According to DFT (r2SCAN), a Zn atom (bonded to 4 O; 2.94 Å from the defect) at interstitial H (charge -1; as H on metal; nearest metals Ga at 1.7 Å, Ga at 2.0 Å, Ga at 2.5 Å, Zn at 2.9 Å and Ga at 3.1 Å) in amorphous ternary oxide containing gallium and zinc in a mole ratio of 5 to 1 (remark: not checked against measurements; a learned potential made the glass; usually not the lowest form at this charge; without the cell's charged background, about 0.2 eV higher per unit of positive charge; with the core hole its sign may differ) has a Zn 1s binding energy shift in the initial-state approximation, relative to the Zn mean in the pristine film of 0.24 eV and an initial-state Zn 1s core-level shift (CLS) from the same atom's binding energy in the pristine structure of -0.15 eV.
According to DFT (r2SCAN), a Zn atom (bonded to 4 O; 3.96 Å from the defect) at an O vacancy holding one H (charge -1; as H on metal; the missing O was bonded to 2 In, 1 Ga and 1 Zn; nearest metals In at 1.8 Å, In at 1.9 Å, In at 2.7 Å, In at 3.3 Å and Ga at 3.6 Å) in amorphous In-Ga-Zn oxide (In:Ga:Zn = 5:1:3) (remark: not checked against measurements; a learned potential made the glass; it may ionize in a larger cell; metals trap two of the electrons, and in HSE06 such forms are almost never as stable as charge +1; without the cell's charged background, about 0.2 eV higher per unit of positive charge; with the core hole its sign may differ) has a Zn 1s binding energy shift in the initial-state approximation, relative to the Zn mean in the pristine film of 0.00 eV and an initial-state Zn 1s core-level shift (CLS) from the same atom's binding energy in the pristine structure of -0.22 eV.